- gamma-silver(I) tungstate (space group No. 227): DFT (r2SCAN) r2SCAN-calculated ε_inf 4.34
- Sb1 Te1 (0001) (space group No. 164): r2SCAN+rVV10 surface energy 0.17 J m⁻²
- Al2 Mg1 Se4 (space group No. 166): hybrid DFT (HSE06) calculated electronic band gap 2.09 eV
- Be1 Se2 Zn1 (space group No. 122), temperature: 300, grain: 20, mass of: Be, mass: 65.4: Boltzmann equation in the hybrid HSE06, with Be's mass set to 65.4 HSE06 mean phonon thermal conductivity κ_ph from the Boltzmann transport equation for 20 nm grains at room temperature with the mass of one atomic species altered 4.26 W/(m K)
- Ga1 Ge1 P1 Sr2 (space group No. 11): DFT (r2SCAN) enthalpy of formation -0.87 eV per atom
- AlS (space group P63/mmc): TASK calculated min. direct gap minus E_g (TASK mGGA) 0.96 eV
- Cd2Sn3O8 (space group C2/m): a photodiode's simulation (drift-diffusion, with HSE06's gap and AMSET on r2SCAN's bands) photodiode cut-off frequency 1.43 GHz, product of 3 dB bandwidth and QE 1.25 GHz, saturation current density J_sat 291.6 A/cm², QE at 355 nm 88 %
- As4 Ba4 Hf1 (space group No. 137): r2SCAN+rVV10 enthalpy of formation -1.35 eV per atom
- Cu1 Ta1 Ti1 (space group No. 129): DFT (r2SCAN) photon-energy span of the hyperbolic band 0.00 eV, chroma √(a*² + b*²) 6, L* 80.2, a* value -1, CIELAB yellow-blue coordinate b* 6, lowest plasma energy E_p over electric-field directions 3.38 eV
- Mo5 Ta3 (space group No. 123): DFT (r2SCAN) volume per atom 16.4 Å³/atom
- CdZnS2 (space group P-4m2): hybrid DFT (HSE06) net magnetic moment μ 0.00 μB per atom
- O6 Sn1 Ti2 (space group No. 162): r2SCAN+rVV10 enthalpy of formation -2.87 eV per atom
- Bi1 O6 Sr2 Ta1 (1 1 1) (space group No. 12): DFT (r2SCAN) surface energy 0.60 J m⁻²
- K2SiAs2 (space group Ibam): Boltzmann equation in r2SCAN coherence fraction κ_C/(κ_P + κ_C) at room temperature from r2SCAN BTE calculations 7.00 %, ratio of maximum to minimum directional lattice thermal conductivity at room temperature from the Boltzmann transport equation with the r2SCAN functional 3.22, r2SCAN BTE phonon thermal conductivity κ_ph in the direction of poorest heat conduction at room temperature 0.87 W/(m K), average phonon linewidth-to-frequency ratio at room temperature from the Boltzmann transport equation with r2SCAN 2.60 %, directionally averaged lattice contribution to the thermal conductivity at room temperature (DFT, r2SCAN) 1.6 W/(m K)
- Nb5Rh (space group C2/m): DFT (r2SCAN) average interband ε_2 from 800 to 2500 nm 84.2, volume-normalized absorption cross-section of a small spherical particle in water, averaged over λ = 700–1350 nm 2.4 μm² per μm³, volume-normalized absorption cross-section of a small spherical particle in water, averaged over λ = 400–700 nm 11.8 μm² per μm³
- Fe2 O7 Sr3 (space group No. 139): DFT (r2SCAN) lowest plasma energy E_p over electric-field directions 0.50 eV, ω_p,mid/ω_p,max (principal values) 1, solar absorptivity of a planar surface 66 %, daylight transmittance at a film thickness of 10 nm 48 %, plasmonic figure of merit −ε′/ε″ at 633 nm 0.00, optical reflectance for 633 nm light 25 %
- Rb2NdP5O15 (space group Cc): DD-r2SCANH (remark: 4f levels left out) calculated electronic band gap 9.66 eV
- Zr2Pd3Cd (space group P4/mmm), (110) surface: DFT (r2SCAN) electron work function 3.92 eV
- Nb3SBr6Cl (space group Cm): r2SCAN+rVV10 crystal density 5.02 g/cc, decomposition energy ΔE_d (compound minus competing phases) 0 meV atom⁻¹, cohesive energy of the solid 4.32 eV per atom
- Cs2 Ir1 Na2 O4 (1 1 -1) (space group No. 12): DFT (r2SCAN) surface energy 0.35 J m⁻²
- Pb1 Sb2 Te4 (space group No. 166): rev-vdW-DF2 volume per atom 33.3 Å³/atom
- Tb3Ga8 (space group C2/m), (114) surface: DFT (r2SCAN) electron work function 4.08 eV
- Pd1 Sn1 Y1 (space group No. 62): the bands' velocities (r2SCAN, with PBEsol's spin-orbit correction) plasma energy ħω_p calculated with r2SCAN, including any SOC shift 3.75 eV
- O5 Sc2 Ti1 (space group No. 62): hybrid DFT (HSE06) calculated smallest valence-to-conduction band separation at the same k-point 4.94 eV, crystal density 4.08 g/cc, decomposition energy ΔE_d (compound minus competing phases) 46 meV atom⁻¹